Calculated properties

Calculations on a (041) slab of Mn₂Pd₅Zn intermetallic (space group Pbam) with r²SCAN yield an electron work function of 4.60 eV.
With HSE06, we obtain for Ca₂Sb₂O₇ (space group Imma) a calculated smallest direct gap of 4.08 eV.
Calculations on ordered Ba₀.₅Sr₀.₅F₂ (space group I4₁/amd) with the RPA on formation and cohesion (on r2SCAN's orbitals) yield a cohesive energy E_coh from ACFDT-RPA of 5.18 eV atom⁻¹ and a formation energy E_f at the RPA level of -4.15 eV atom⁻¹.
Calculations on the yttrium vanadium oxide Y₂VO₅ (space group C2/c) with r2SCAN+U (remark: the magnetic order is undecided) yield a largest local moment of 0.71 μ_B, a magnetization of 0.10 T and an energy of the lowest non-ferromagnetic order relative to the ferromagnetic state of 0.0 meV per magnetic atom.
Calculations on the gallium ruthenium oxide GaRuO₄ (space group P2₁/c) (double counting: fixed, bands: r2scan, kelvin: 600) with r2SCAN+DMFT at 600 K with a fixed double counting, paramagnetic yield a DMFT gap in the paramagnetic phase of 0.0 eV, a largest long-lived local moment along one axis in paramagnetic DMFT of 1.23 μ_B and a largest instantaneous local magnetic moment along one axis from DMFT of 1.99 μ_B.
Calculations on Dy₆Mn₂₃ intermetallic (space group Fm-3m) with r²SCAN yield a heat of formation of -0.11 eV atom⁻¹.
With r2SCAN+rVV10, we obtain for a (0001) slab of neodymium osmium bromide NdOsBr (space group P-3m1) a surface formation energy of 0.11 J/m^2.
With r²SCAN, we obtain for the (11-23) surface of BaGe7P12 (space group R-3) (remark: perhaps lowered by a distortion) a surface formation energy of 0.03 J/m^2.